formula	space group	theory	result
Na2Ni3F8	C2/m, monoclinic	r2SCAN+U	formation energy -2.52 eV/atom
Rb2CaPaTe4	P2/m, monoclinic	r2SCAN+rVV10	band centre from the valence band top (filled shells, Te 5s) -10.54 eV; electrons per atom (filled shells, Te 5p) 4.9; band centre from the valence band top (filled shells, Te 5p) -2.15 eV